Calculations on MgNa2Se4Sn in #82 with MACE-MPA-0 (machine-learned potential) (remark: doubtful: it relaxed to a cell whose proportions differ from the given one's by over 8%) yield an enthalpy of formation of -0.91 eV per atom.
Calculations on RuSc4 in #87 with DFT-LDA yield an electronic DOS in a window of about ±0.2 eV centered on the Fermi energy of 1.148 states/eV per atom.
With HSE06 hybrid DFT, we obtain for hexagonal close-packed metallic lead (relaxed from C2/m) a theoretical bandgap of 0.00 eV. Experiment gives Pb (phase not stated) a band gap of 0 eV (a metal, no gap).
With r2SCAN+D3(BJ)-ATM, we obtain for Al4ZrTiO10 in Amm2 an effective mass of electrons of 3.90 m_e.
With DFT-LDA, we obtain for Li6H5F in C2/m an enthalpy of formation of -0.95 eV per atom.
Calculations on Al3AsInP3 in #25 ((001)-plane biaxial strain: -0.75%) with r2SCAN meta-GGA yield a longest In–neighbour distance in the first coordination sphere of 2.527 Å and an out-of-plane strain normal to (001) of 0.751 %.
With HSE06+BSE, we obtain for HI2La in #160 (remark: doubtful) a binding energy E_bind of the lowest momentum-direct exciton of 0.434 eV and a BSE refractive index at 589 nm of 2.428.
Calculations on Si7Sn3 in #119 with HSE06 hybrid DFT yield a lowest optical phonon frequency at Γ (imaginary shown as negative) of 39.68 cm⁻¹.
Calculations on GaNi6Si in #123 with HISS (remark: doubtful: the average over energy may be far from the value at the Fermi level itself, and can even change the other way) yield an electronic DOS in a window of about ±0.2 eV centered on the Fermi energy of 0.133 states/eV per atom.
With r2SCAN+SOC, we obtain for Cu4GeS4SiTe2 in #8 a harmonic mean of the directional hole effective masses of 0.313 m_e.
Calculations on Cr2La2O3Te2 in #139 with r2SCAN meta-GGA (remark: not the ground state) yield a ρ_calc of 6.404 g/cc, an average nearest-neighbor distance of 2.410 Å, a lattice constant a of 4.170 Å, a unit-cell parameter c of 20.43 Å and a mean distance d_avg of the 4 nearest atoms from the Te site of 2.919 Å.
With DFT (PBEsol), we obtain for Al2As3In in #119 (constrained to the InAl2P3 lattice) a theoretical minimum direct energy gap of 1.359 eV.